We ran DFT-PBEsol on a 3-atom Ru cluster on Si0.5Ge0.5(100)-(2×1), with one H on each dimer atom (lowest form found, including any reaction with the surface) (remark: the same calculation in r2SCAN+rVV10 missed its lab check; an atom lies within the surface; may include a change of the surface itself; it reacts with the surface, and a lower structure may well be missing) and found that its Eb/n relative to isolated adatoms (positive = attractive) is 1.05 eV.
When cluster of 3 Mn atoms on Cu(111) (most stable structure located, not reacted with the substrate) is calculated with DFT-PBEsol (remark: the same calculation in r2SCAN+rVV10 missed its lab check), the Eb/n relative to isolated adatoms (positive = attractive) is 0.25 eV, the adatom detachment energy (one atom, final state an isolated adatom) is 0.64 eV and the E_bind per atom, free-atom reference (positive = stable) is 3.10 eV.
When a 4-atom Bi cluster on Ta(110) (lowest form found, unreacted with the surface) is calculated with DFT-PBEsol (remark: the same calculation in r2SCAN+rVV10 missed its lab check), the Eb/n relative to isolated adatoms (positive = attractive) is 0.08 eV, the adatom detachment energy (one atom, final state an isolated adatom) is 0.09 eV, the E_bind per atom, free-atom reference (positive = stable) is 4.50 eV and the fragmentation energy into adsorbed clusters of 2 and 2 atoms is 0.11 eV.
We ran DFT-PBEsol on a 6-atom cobalt cluster on the bare (0001) face of β-Si3N4 (most stable structure located, not reacted with the substrate) (remark: the same calculation in r2SCAN+rVV10 missed its lab check; the surface is metastable, as it has a lower form) and found that its Eb/n relative to isolated adatoms (positive = attractive) is -0.04 eV, its formation energy per metal atom (reference: bulk metal) is 0.74 eV, its E_bind per atom, free-atom reference (positive = stable) is 5.08 eV, its fragmentation energy into adsorbed clusters of 4 and 2 atoms is -0.49 eV and its fragmentation energy into adsorbed clusters of 3 and 3 atoms is -0.86 eV.
We ran DFT-PBEsol on a 2-atom Ir cluster on Ru(0001), with a quarter layer of O in hcp hollows (2×2) (lowest form found, including any reaction with the surface) (remark: the same calculation in r2SCAN+rVV10 missed its lab check; it reacts with the surface, and a lower structure may well be missing) and found that its Eb/n relative to isolated adatoms (positive = attractive) is 1.00 eV, its formation energy per metal atom (reference: bulk metal) is 1.63 eV and its E_bind per atom, free-atom reference (positive = stable) is 6.74 eV.
When W_6/NH-TiN(111) (full NH layer on the next N sites) (most stable structure located, not reacted with the substrate) is calculated with DFT-PBEsol (remark: the same calculation in r2SCAN+rVV10 missed its lab check; a larger cell may hold a lower, longer shape; rests on an intact structure that is metastable against reacting with the surface; an idealized termination), the Eb/n relative to isolated adatoms (positive = attractive) is 0.90 eV, the adatom detachment energy (one atom, final state an isolated adatom) is 1.50 eV, the formation energy per metal atom (reference: bulk metal) is 2.76 eV, the E_bind per atom, free-atom reference (positive = stable) is 6.39 eV, the fragmentation energy into adsorbed clusters of 4 and 2 atoms is 0.77 eV and the fragmentation energy into adsorbed clusters of 3 and 3 atoms is 2.63 eV.
We ran rev-vdW-DF2 on a 3-atom platinum nucleus on the clean α-Al2O3(0001) surface (most stable structure located, not reacted with the substrate) (remark: the same calculation in r2SCAN+rVV10 missed its lab check; the flat form isn't level) and found that its Eb/n relative to isolated adatoms (positive = attractive) is 1.34 eV, its adatom detachment energy (one atom, final state an isolated adatom) is 2.21 eV and its formation energy per metal atom (reference: bulk metal) is 2.13 eV.
We ran r²SCAN+rVV10 on a 5-atom Ti cluster on monolayer WS2 (lowest form found, unreacted with the surface) (remark: this method missed its lab check; rests on an intact structure that is metastable against reacting with the surface) and found that its Eb/n relative to isolated adatoms (positive = attractive) is 1.32 eV, its adatom detachment energy (one atom, final state an isolated adatom) is 1.66 eV, its formation energy per metal atom (reference: bulk metal) is 1.69 eV, its E_bind per atom, free-atom reference (positive = stable) is 3.18 eV and its fragmentation energy into adsorbed clusters of 3 and 2 atoms is 1.63 eV.
When a cluster of 3 Cu atoms on α-cristobalite SiO2(101) terminated by 2.4 OSi(CH3)3 and 2.4 OH groups per square nanometer (most stable structure located, not reacted with the substrate) is calculated with r²SCAN+rVV10 (remark: this method missed its lab check; an atom lies within the surface; may include a change of the surface itself), the Eb/n relative to isolated adatoms (positive = attractive) is 1.23 eV and the adatom detachment energy (one atom, final state an isolated adatom) is 1.15 eV.
We ran DFT-PBEsol on 4-atom Ag cluster on H-passivated Si(111) with one H per surface Si atom (most stable structure located, not reacted with the substrate) (remark: the same calculation in r2SCAN+rVV10 missed its lab check; rests on an intact structure that is metastable against reacting with the surface) and found that its Eb/n relative to isolated adatoms (positive = attractive) is 0.75 eV, its adatom detachment energy (one atom, final state an isolated adatom) is 1.03 eV, its formation energy per metal atom (reference: bulk metal) is 1.41 eV, its E_bind per atom, free-atom reference (positive = stable) is 1.68 eV and its fragmentation energy into adsorbed clusters of 2 and 2 atoms is 1.14 eV.
We ran rev-vdW-DF2 on In_3 on graphene (most stable structure located, not reacted with the substrate) (remark: the same calculation in r2SCAN+rVV10 missed its lab check) and found that its Eb/n relative to isolated adatoms (positive = attractive) is 0.28 eV, its adatom detachment energy (one atom, final state an isolated adatom) is 0.56 eV and its E_bind per atom, free-atom reference (positive = stable) is 1.18 eV.
We ran DFT-PBEsol on a cluster of 5 Ti atoms on the clean Ta termination of θ-TaN(0001) (most stable structure located, not reacted with the substrate) (remark: the same calculation in r2SCAN+rVV10 missed its lab check) and found that its Eb/n relative to isolated adatoms (positive = attractive) is 0.21 eV, its adatom detachment energy (one atom, final state an isolated adatom) is 0.37 eV, its formation energy per metal atom (reference: bulk metal) is -0.06 eV, its E_bind per atom, free-atom reference (positive = stable) is 5.89 eV and its fragmentation energy into adsorbed clusters of 3 and 2 atoms is 0.27 eV.
We ran HSE06+D3(BJ)//r²SCAN+rVV10 on Ir4 cluster adsorbed on clean AlN(10-10) (most stable structure located, not reacted with the substrate) (remark: the same calculation in r2SCAN+rVV10 missed its lab check; a larger cell may hold a lower, longer shape; the flat form isn't level) and found that its Eb/n relative to isolated adatoms (positive = attractive) is 1.35 eV, its E_bind per atom, free-atom reference (positive = stable) is 5.09 eV and its fragmentation energy into adsorbed clusters of 2 and 2 atoms is 1.81 eV.
We ran r²SCAN+rVV10 on a 4-atom Al cluster on bare ZrN(100) (lowest form found, unreacted with the surface) (remark: this method missed its lab check) and found that its Eb/n relative to isolated adatoms (positive = attractive) is 0.23 eV, its adatom detachment energy (one atom, final state an isolated adatom) is 0.40 eV, its formation energy per metal atom (reference: bulk metal) is -0.06 eV, its E_bind per atom, free-atom reference (positive = stable) is 3.80 eV and its fragmentation energy into adsorbed clusters of 2 and 2 atoms is 0.12 eV.
When cluster of 5 Pt atoms on W(110) (most stable structure located, not reacted with the substrate) is calculated with RPBE (remark: the same calculation in r2SCAN+rVV10 missed its lab check), the Eb/n relative to isolated adatoms (positive = attractive) is 0.07 eV, the adatom detachment energy (one atom, final state an isolated adatom) is 0.16 eV, the formation energy per metal atom (reference: bulk metal) is -1.13 eV, the E_bind per atom, free-atom reference (positive = stable) is 5.95 eV and the fragmentation energy into adsorbed clusters of 3 and 2 atoms is 0.31 eV.
We ran r²SCAN+rVV10 on Co_5 cluster on the clean m-HfO2(-111) surface (most stable structure located, not reacted with the substrate) (remark: this method missed its lab check; rests on an intact structure that is metastable against reacting with the surface) and found that its Eb/n relative to isolated adatoms (positive = attractive) is 1.10 eV and its adatom detachment energy (one atom, final state an isolated adatom) is 1.56 eV.